Formula & Space group & Case & Functional & Remark & Formation energy per atom [eV atom⁻¹] \\
\hline
VMnIrNi & Pmmm & - & DFT-LDA & - & -0.31 \\
Zr2GeAs3 & P-4m2 & - & DFT (PBEsol) & - & -0.88 \\
CrFe4Rh & F-43m & - & vdW-DF2 & doubtful: it includes the strain energy of another functional's geometry & 0.12 \\
RbIn3I4 & Cmmm & - & vdW-DF3-opt1 & - & -0.96 \\
Fe2Pt7 & P-62m & - & PET-OMat-S (machine-learned potential) & - & -0.12 \\
LaBi2 & P4/nmm & - & r2SCAN meta-GGA & doubtful: it includes the strain energy of another functional's geometry & -0.75 \\
PdPt3Si4 & Cm & - & PET-OMat-S (machine-learned potential) & - & -0.64 \\
In5As2P2Sb & P1 & ordered, space group P1, 44% unlike pairs & r2SCAN meta-GGA & - & -0.33 \\
Ru6Al5Si & Cmmm & - & SevenNet-l3i5 (machine-learned potential) & - & -0.72 \\
HfTi2Te6 & P-31m & ordered, space group P-31m, 33% unlike pairs & DFT-LDA & doubtful: it includes the strain energy of another functional's geometry & -0.73 \\
Ga6AlN3Sb4 & R3m & - & r2SCAN meta-GGA & - & 0.10 \\
Ba3Ga2Ge2 & Immm & - & OFR2 & - & -0.65 \\
In3O & R-3c & - & r2SCAN meta-GGA & - & -0.46 \\
Hf3Ta2CrN6 & P3m1 & - & MACE-MPA-0 (machine-learned potential) & - & -1.28 \\
VNbO4 & P2_1/m & - & DFT-LDA & doubtful: it includes the strain energy of another functional's geometry & -2.67 \\
Al3B3As4Sb2 & P3m1 & - & r²SCAN+D3(BJ) & doubtful: it includes the strain energy of another functional's geometry & 0.04 \\